Calculated properties

Q: What does r2SCAN give for tetragonal Y2Ag [I4/mmm, No. 139]?
A: The maximum local moment m_max is 0.22 Bohr magnetons, the saturation magnetic polarisation Js is 0.00 T, the absolute DOS spin polarization at EF is 0.00 % and the ferromagnetic stabilization energy relative to the lowest competing magnetic order is -5 meV per magnetic atom.

Q: What does r2SCAN give for rhombohedral Sc8C4N [R-3m, No. 166]?
A: The theoretical energy band gap is 0.00 eV.

Q: What does r2SCAN give for tetragonal Ca2MgGe2O7 [P-421m, No. 113]?
A: The crystal density is 3.67 g/cm^3, the decomposition energy ΔEd (compound minus competing phases) is 54 meV atom⁻¹ and the energy of cohesion is 5.37 eV/atom.

Q: What does r2SCAN give for the tetragonal PaZrCo(221) surface [P4/mbm, No. 127] (non-spin-polarized)?
A: The specific surface energy is 1.80 J m-2.

Q: What does r2SCAN give for the orthorhombic Pd4SiAs(102) surface [Pnma, No. 62]?
A: The specific surface energy is 1.23 J m-2.

Q: What does r2SCAN give for tetragonal CoCu3Al4 [P4/mmm, No. 123]?
A: The crystal density is 5.93 g/cm^3, the decomposition energy ΔEd (compound minus competing phases) is 21 meV atom⁻¹, the energy of cohesion is 4.15 eV/atom and the DOS(EF) is 0.16 per eV per atom.

Task: estimate the r2SCAN+rVV10 result for monoclinic KSn2Se4 [Cm, No. 8].
Answer: V/N 32.4 Å3/atom

Task: estimate the r2SCAN+rVV10 result for the (10-13) surface of Tm3N2 [P-3m1].
Answer: specific surface energy 1.52 J m-2

Q: What does r2SCAN give for Y3MnNi8 [R3m]?
A: The crystal density is 7.63 g/cm^3, the decomposition energy ΔEd (compound minus competing phases) is 14 meV atom⁻¹, the energy of cohesion is 4.74 eV/atom and the DOS(EF) is 0.57 per eV per atom.

Task: estimate the G0W0 from r2SCAN (with r2SCAN's spin-orbit coupling added) result for zinc-blende ZnS [F-43m].
Answer: theoretical minimum direct band gap (G0W0+SOC) 3.68 eV and theoretical offset of the smallest direct gap above the band gap in G0W0 with SOC 0.00 eV

Task: estimate the r2SCAN result for the orthorhombic Mg2Pt5Ge(010) surface [Pbam, No. 55].
Answer: specific surface energy 1.71 J m-2

Task: estimate the r2SCAN result for monoclinic Ba2AlGe2 [C2/m, No. 12].
Answer: V/N 34.0 Å3/atom